DFT results

- Al2Mg7O10 (space group P2/m): r2SCANh theoretical E_gap 6.0 eV
- VMn2NiO6 (space group P1): r2SCAN+rVV10 E_f -2.1 eV atom⁻¹
- In6WO12 (space group R-3): r²SCAN density ρ 7.55 g/cm³, energy relative to the most stable decomposition products 7 meV atom⁻¹, cohesive energy E_c 4.91 eV atom⁻¹
- YMn6Sn6 (space group P6/mmm): r2SCAN+rVV10 theoretical E_gap 0.0 eV
- ZnBiO2Br (space group P4mm): HSE theoretical E_gap 3.4 eV
- Rb2LiYBr6 elpasolite (space group Fm-3m): HSE theoretical E_gap 5.3 eV
- MoMn4B2P (space group I4/mcm): r²SCAN average volume per atom 11 Å3/atom
- Fe2Ge (space group Cmcm): r²SCAN density ρ 8.07 g/cm³, energy relative to the most stable decomposition products 128 meV atom⁻¹, cohesive energy E_c 4.34 eV atom⁻¹, total density of states (TDOS) at E_F 0.57 per eV per atom
- ReNbO4Cl4 (space group C2): r2SCAN+rVV10 theoretical minimum vertical gap of the isolated monolayer minus its band gap 0.00 eV, isolated-layer ionization energy IE (work function if metallic) 8.01 eV, vacuum level difference across the freestanding monolayer 0.00 eV, theoretical ΔE_g (free-standing 1L − bulk) 0.04 eV, net sheet magnetisation of a free-standing layer 0 μB per nm²
- Mn2LiCsP2 (space group P4/nmm): r2SCAN+rVV10 theoretical E_gap 0.8 eV
- InCo2LiS4 (space group P-3m1): r2SCAN+rVV10 E_f -0.8 eV atom⁻¹
- Si3H8O(OH)2 (space group P1): r2SCAN+D4 average volume per atom 11 Å3/atom
- MoVO5 (space group P4/n): r2SCAN+U+rVV10 theoretical E_gap 1.8 eV; vs experiment: optical gap = 0.9 eV (direct allowed plot, lower of two edges, photoacoustic spectroscopy)
- Yb3PbB (space group Pm-3m): r²SCAN maximum local magnetic moment 0.32 Bohr magnetons, saturation magnetization 0.14 T, abs((N_↑ − N_↓)/(N_↑ + N_↓)) at E_F 53 %, magnetic energy difference ΔE = E_other − E_FM (lowest-energy other order) 4 meV per magnetic atom
- IrLi (space group P-6m2): GGA-PBE G 63 GPa, elastic modulus 165 GPa
- CoCuLiF6 (space group Cmmm): r2SCAN+U average volume per atom 11 Å3/atom
- ZrIn2I6 (space group P4/mnc): r2SCAN+rVV10 E_f -0.8 eV atom⁻¹
- NiCo3H (space group Pm-3m): GGA-PBEsol maximum local magnetic moment 1.37 Bohr magnetons, saturation magnetization 1.35 T, abs((N_↑ − N_↓)/(N_↑ + N_↓)) at E_F 64 %, magnetic energy difference ΔE = E_other − E_FM (lowest-energy other order) 105 meV per magnetic atom
- LuHBr2 (space group R3m): vdW-DF-cx magnetic moment 0.0 μB/atom
- rhombohedral Cr2S3: GGA-PBE magnetic moment 0.0 μB/atom
- Pt3K2Se4 (space group Fmmm): r2SCAN+rVV10 magnetic moment 0.0 μB/atom
- LuNaO2 (space group I41/amd): r2SCAN+rVV10 E_f -3.1 eV atom⁻¹
- Cr2FeLiO8 (space group P-4): r2SCAN+U E_f -1.7 eV atom⁻¹
- ZrNbSi (space group P4/nmm): r²SCAN magnetic moment 0.0 μB/atom